According to r²SCAN, Zr6FeTe2 (space group P-62m) has an on-site magnetic moment m_Fe of 1.81 μ_B. At the r²SCAN level, Zr2Fe (space group I4/mcm) shows an on-site magnetic moment m_Zr of -0.18 μ_B and an on-site magnetic moment m_Fe of 2.26 μ_B. At the r2SCAN+U level, Sr3Mn2RhO9 (space group P-3m1) shows an on-site magnetic moment m_Mn of 2.72 μ_B and an on-site magnetic moment m_Rh of 0.79 μ_B. At the r²SCAN level, Sc4Sb3 (space group I-43d) shows an on-site magnetic moment m_Sc of 0.48 μ_B and an on-site magnetic moment m_Sb of -0.05 μ_B.